Computed values

| formula | system | functional | remark | segregation energy from a substitutional site in bulk CuAl2 (negative if bound) [eV] |
|---|---|---|---|---|
| Mn-for-Al substitution at the (101)[010] symmetric tilt grain boundary in the θ phase CuAl₂ | Al-site substitution at the loosest site, GB area per solute 0.92 nm² | DFT (r2SCAN) | not checked against measurements; a lower structure of the clean boundary exists | -0.03 |